DFT results

ferroelectric orthorhombic zirconium oxide, gadolinium-on-zirconium substitution (Gd_Zr) by r2SCAN with HSE06 band edges + a polaron self-interaction correction (remark: a charge may not be stable; the host's gap may be too narrow; the carriers probably lie mostly on the host's atoms; this method missed its lab check; 4f levels left out) => acceptor level (-/0) above E_v 0.73 eV, acceptor level (-/0) below E_c 4.77 eV
gas-phase dissociative ionization e⁻ + SiF(NHMe) → SiF⁺ + NHMe + 2 e⁻ by PBE0-D3(BJ)//ωB97X-D3(BJ) (remark: not checked against measurements) => thermochemical threshold at 0 K 11.78 eV
post-reaction complex of the ligand exchange InF3 + BH3 → InHF2 + BH2F in the gas phase, multiplicity: singlet by ωB97X-D3(BJ) => indium–fluorine distance for the bond that the reaction cleaves 2.14 Å, In–F Mayer BO (bond cleaved in the reaction) 0.35, boron–hydrogen distance for the bond that the reaction cleaves 3.92 Å, B–H Mayer BO (bond cleaved in the reaction) 0.00, separation of the indium and hydrogen atoms between which the reaction forms a bond 1.67 Å, bond order (Mayer) of the In–H bond formed on going from reactants to products 0.97
formation of Al(CH3)2* and Cl* from Al(CH3)2Cl* on the Al/Ni-terminated NiAl(110) slab with Al preadsorbed at an areal density of 12.8 nm⁻², surface cell area 0.94 nm² by harmonic transition-state theory on RPBE//rev-vdW-DF2 (remark: may be too fast, as any rise to the separated fragments isn't counted; further bonds break past the saddle) => log10 of the rate constant of the forward reaction in s⁻¹ at 200 °C 9.4, log10 of the rate constant of the forward reaction in s⁻¹ at 300 °C 10.0, log10 of the rate constant of the forward reaction in s⁻¹ at 400 °C 10.4, log10 of the reaction probability per incident gas molecule at 300 °C -3.7
extra O atom at an interstitial site in a stack of monoclinic HfO2(010) between Mo(110) electrodes, distance to the outermost electrode plane 1.4 Å, interface 2, sheet density 9.4×10¹³ cm⁻² by DFT-r2SCAN (remark: one site in one model) => electron transfer to the electrode from the defect (QTAIM/Bader), number of electrons -0.86, closest-neighbor bond length of the O atom, to Hf 2.15 Å, Bader charge on O -1.33 e
N_O defect in melt-quenched amorphous InGaZnO4 (quench rate: 270 K/ps), O site with bonds of 1.83 Å to Ga, 2.02 Å to Zn, and 2.14 and 2.21 Å to In before substitution by DD-PBE0 (remark: a learned potential made the glass; not checked against measurements, and a related check on crystals missed; one site in one model) => transition level (-/+) below E_c 1.66 eV, transition level (-/+) above E_v 1.95 eV
amorphous oxide with a metal composition of In:Ga:Zn = 1:1:2, Ga atom (bonded to 4 O; 3.84 Å from the defect) at an O vacancy holding one H (charge -1; as H on metal; the missing O was bonded to 1 Ga and 2 Zn; nearest metals Zn at 1.6 Å, Zn at 1.9 Å, Ga at 2.0 Å, Zn at 2.9 Å and Ga at 3.3 Å) by HSE06 on r2SCAN geometries (remark: such values missed their lab check; a learned potential made the glass; it may ionize in a larger cell; metals trap two of the electrons, and in HSE06 such forms are almost never as stable as charge +1; the sign means little, as η is near 1) => ⁷¹Ga quadrupolar coupling constant C_Q 22.7 MHz
sphalerite-structure GaN:Sc (25 at.% of cations), zero external stress, random alloy modelled by one Ga36Sc12N48 SQS by DFT-PBEsol => unit-cell parameter a 4.586 Å
ruthenium monoaluminide [Pm-3m, cubic], manganese diffusion by exchange with a vacancy, replacing ruthenium, with a ruthenium-site vacancy as its partner by PBEsol on r2SCAN geometries (remark: not checked against measurements; an upper bound; activation energies built on it missed their lab check) => E_m (3D) 2.36 eV, energy of the highest solute–vacancy exchange transition state above the lowest-energy solute–vacancy pair 2.30 eV
monolayer PtSe2 on monolayer GaSe in parallel alignment, on sliding from AbbA BcA to AbbA CaB registry, site order bottom to top, uppercase = anion, coherently strained layers by DFT (LDA) (remark: not checked against measurements) => peak interlayer shear stress (out of AbbA CaB stacking) 426 MPa
formation of the Ni(CO)3⁺/PF3⁻ ion pair in electron collisions with free Ni(CO)3(PF3) molecules by ωB97M-V//ωB97X-D3(BJ) (remark: not checked against measurements; the double hybrid and the other functionals disagree) => thermochemical threshold at 0 K 9.00 eV
beta-Si3N4 [P63/m], Rh on Si's site, in its lowest form at each charge by DFT-HSE06 (remark: not checked against measurements) => variation in defect formation energy with Fermi level at the top of the valence band, charge state +1, isotropic volume change of -1.5% 126 meV, variation in defect formation energy with Fermi level at the top of the valence band, charge state +1, isotropic volume change of +1.5% -132 meV, E_form(ε_biax = -2%) − E_form(ε_biax = 0), (001) plane, q = +1, E_F = E_V 149 meV, E_form(ε_biax = +2%) − E_form(ε_biax = 0), (001) plane, q = +1, E_F = E_V -259 meV, change in defect formation energy at -1% strain under uniaxial stress along [100] for charge state +1, most favorable orientation, Fermi level at the VBM -12 meV, change in defect formation energy at +1% strain under uniaxial stress along [100] for charge state +1, most favorable orientation, Fermi level at the VBM -76 meV
monoclinic gallia, interstitial nickel diffusion, path: the lowest for long-range travel along one line, charge +1 by DFT-PBEsol (remark: a rival form or path lies close; not checked against measurements) => volume of migration, defined as +∂E_m/∂p -0.5 Å^3
tetragonal (P42/nmc) HfO2 with uncompensated vacancies on 1.56% of the O sites, stress-free, Hf32O63 cell by DFT-r2SCAN (remark: the same calculation in r2SCAN+rVV10 missed its lab check; functionals disagree widely) => average clamped static dielectric constant 111.0, minimum principal value of the static relative permittivity tensor at fixed strain 16.9, intermediate principal static κ at fixed strain 153.8, ε_max^S (static, largest principal value) 162.2
dangling bond on an As atom back-bonded to two Ga atoms close to the As-terminated GaAs(001)/Al2O3 interface, 0.7 Å below the upper Al2O3/As-terminated GaAs(001) interface (interface 1), in the GaAs by TASK (remark: one site in one model; a metastable level in HSE06; the same calculation in HSE06 failed its lab check on Si and SiC) => E_t − E_v (+1/0), GaAs 0.86 eV, E_t − E_v (0/-1), GaAs 0.44 eV
clean W(110), reaction [C4H3N]H* + MoCl5 → [C4H3N]MoCl4* + HCl at a full inhibitor layer of pyrrole (bound by pyrrole → C4H4N* + ½ H2; 4.7 per nm²), 1.48 nm² supercell by rev-vdW-DF2//r2SCAN+rVV10 (remark: not checked against measurements; from a constrained structure, not a true saddle; the adsorbed precursor is ionized, so this holds only at about one per cell) => activation energy from the adsorbed state 1.40 eV
CHCCHCHC* → CHCHC* + CHC* on the N-terminated ε-TaN(10-11) surface by r2SCAN+rVV10//rev-vdW-DF2 (remark: the same calculation in rev-vdW-DF2 missed its lab check; the barrier may be far too high, as the path may not begin at the reactant's lowest pose) => E_a from the adsorbed reactant 1.29 eV
amorphous HfO2 with 6.7 OH per nm², reaction [C4H9S]* + Ru(tmm)(CO)3 → [C4H9S]Ru(tmm)(CO)2* + CO (Ru(tmm)(CO)3 = tricarbonyl(trimethylenemethane)ruthenium) at a full inhibitor layer of butanethiol (bound by BuSH + OH* → C4H9S* + H2O; 3.3 per nm²), 1.19 nm² cell, gas at 10 Pa by transition-state theory on optB88-vdW//r2SCAN+rVV10 (remark: not checked against measurements; an unconfirmed saddle; one patch of a glass that a learned potential made; with estimated vibrations) => base-10 logarithm of the per-site net rate in s⁻¹ at 150 °C, assuming no competing reactions -9.7, base-10 logarithm of the per-site net rate in s⁻¹ at 250 °C, assuming no competing reactions -7.8, base-10 logarithm of the per-site net rate in s⁻¹ at 350 °C, assuming no competing reactions -6.5
amorphous Al2O3 with 7.2 F per nm², surface F atom (bonded to 2 Al; 2.4 Å below the adsorbate-free surface's top heavy atom) beside reacted BCl3 (split into BCl2 (on O) and Cl (on Al)), coverage 0.90 per nm² by r2SCAN+rVV10 (remark: one small patch, and a learned potential made the glass; the surface is metastable, as it has a lower form; other products may be lower) => min. F-Al bond distance 1.78 Å, longest F–Al bond length 1.92 Å
the gas-phase protolysis GeCl4 + CH3OH → GeCl3OCH3 + HCl by PW6B95-D3(BJ)//ωB97X-D3(BJ) => enthalpy of reaction at 298 K 19.3 kJ mol⁻¹
In-atom loss from In(OAc)⁻ to give OAc⁻ in the gas phase by ωB97M-V//ωB97X-D3(BJ) (remark: not checked against measurements) => dissociation energy at 0 K 1.38 eV
Hf adatom on free-standing graphene with a hexavacancy (one six-membered ring missing) whose 6 rim atoms are replaced by N, as adsorbed by r2SCAN+rVV10 => Bader charge of Hf 1.86 e, minimum Hf–N distance 2.16 Å
TiO2 in the rutile structure, (101) layer biaxially strained by +3%, P1 space group by DFT-PBEsol (remark: not checked against measurements) => strain energy E_strain relative to the zero-stress cell 51.8 meV per formula unit, in-plane stress (σ_xx + σ_yy)/2 (tensile positive) 8.0 GPa
S substituting for Si at the coincidence interface of Si-terminated CoSi2(111) with bcc Ta(110), one solute atom per 1.22 nm², matched at 5:8 surface cells, rotated by 24.7°, Ta strained by 0.5% and -1.5% by DFT-r2SCAN (remark: this method missed its lab check; an idealized interface, with no sites tried inside the Ta; the conductor would break within itself first) => change in ideal work of separation per segregant atom, Rice-Wang thermodynamic model, segregant on the CoSi2 fracture surface (negative if embrittling) -1.08 eV, areal change in work of separation caused by the solute (negative if embrittling), solute on the CoSi2 fracture surface -0.14 J/m²
nucleophilic cleavage by F⁻ of the Si–N bond in the Si(NHSiH3)(NH2)2-NHSiH3 cluster model of Si3N4 in aqueous media, with 3 extra explicit water molecules and 1 M etchant, via an associative route by B3LYP-D4/C-PCM (remark: this method missed its lab check; ωB97M-V's Si-N barriers are far below those from measured etch rates) => Gibbs free energy increase at 25 °C between the two points that define the ωB97M-V barrier 93.5 kJ mol⁻¹
non-crystalline In-Zn oxide of metal composition In:Zn = 2:1, O atom (bonded to 1 In and 3 Zn; 3.36 Å from the defect) at interstitial H (charge -1; as H on metal; nearest metals Zn at 1.6 Å, Zn at 1.7 Å, In at 3.0 Å, Zn at 3.3 Å and In at 3.4 Å) by DFT-r2SCAN (remark: not checked against measurements; a learned potential made the glass; usually not the lowest form at this charge; without the cell's charged background, about 0.2 eV higher per unit of positive charge; with the core hole its sign may differ) => O 1s binding energy shift without final-state effects, relative to the O average in the defect-free film -0.25 eV, initial-state chemical shift of the O 1s XPS binding energy from the same atom's defect-free value -0.01 eV
the aqueous cleavage of the Si-Ge bond of Si(GeH3)(OH)2-GeH3 (a cluster model of SiGe) by HO2⁻ (keeping its O-O bond), 3 further explicit waters, etchant at 1 mol/L, associative path by ωB97M-V/SMD//B3LYP-D4 (remark: this method missed its lab check; the change with temperature is unreliable; ωB97M-V's barriers for Ge and SiGe are far above those from measured etch rates) => largest free energy barrier at 80 °C measured from the reactants or any preceding minimum 36.8 kJ mol⁻¹, common logarithm of the transition-state theory (TST) rate per bond per second in 1 molar etchant at 80 °C 7.4
one Ni atom on free-standing monolayer 1H-WS2 with two neighbouring S vacancies in the upper face, where it lands from above by r2SCAN+rVV10 => Bader charge of Ni -0.06 e, atomic moment of nickel by Hirshfeld analysis 0.00 Bohr magnetons, total magnetic moment 0 Bohr magnetons, minimum Ni–W distance 2.44 Å
the gas-phase reaction PdCp(allyl) + HF → PdCpF + propene by CCSD(T)//PBE0-D3(BJ) (remark: not checked against measurements; the saddle lies below the separated products; the products need a change of spin; the barrier from the reactants' complex may be much higher) => ΔH‡ (298 K), one step, relative to separated reactants 104.3 kJ mol⁻¹
rhombohedral yttrium oxide fluoride [R-3m, rhombohedral], interstitial ruthenium (Ru_i), growth conditions chosen to minimise the dopant's formation energy, Ru chemical potential 0 eV referenced to the element by r2SCAN with HSE06 band edges (remark: a lower state may be missing; an unsure finite-size correction; not checked against measurements) => E_f(q = +5, E_F = E_VBM) -4.75 eV, E_f(q = +4, E_F = E_VBM) -4.36 eV, E_f(q = +3, E_F = E_VBM) -3.79 eV
isolated Pd atom on a suspended pristine 1T-PtSe2 monolayer by rev-vdW-DF2 on r2SCAN+rVV10 geometries (remark: the same calculation in r2SCAN+rVV10 missed its lab check; may not be converged) => energy of the transition state for crossing the sheet, with the free atom as zero -0.30 eV
unsupported (001) nanosheet comprising 8 cationic layers of orthorhombic Pca21-Hf0.5Zr0.5O2, [001] polar axis, Hf and Zr on alternating atomic planes, coverage per 26 Å² of 1 OH⁻ (positive face) and 1 H⁺ (negative face) by HSE06 on r2SCAN+rVV10 geometries (remark: not checked against measurements; sensitive to the arrangement of H; the k-mesh can miss a band edge) => electron affinity from the bulk CBM at the positive polar surface 1.94 eV, electron affinity of the P− face measured from the bulk E_C 1.55 eV